Computed values

1. Ti substituting for Si at the coincidence interface of tetragonal MoSi₂(110) with Ta-terminated WC-type TaN(0001), lowest-energy site, one solute atom per 0.71 nm², 4:9 surface unit cell match, twist angle 0.1°, TaN strain 2.8% and 2.5%: r2SCAN meta-GGA (remark: an idealized interface, with no sites tried inside the TaN) d_min(Ti-Si) at the Ti solute 2.52 angstrom, d_min(Ti-Mo) at the Ti solute 2.66 angstrom, d_min(Ti-Ta) at the Ti solute 2.72 angstrom, Bader charge of the Ti solute 1.21 e, Hirshfeld magnetic moment of the Ti solute 0.00 μB, Voronoi cell volume of the Ti solute 14.8 Å³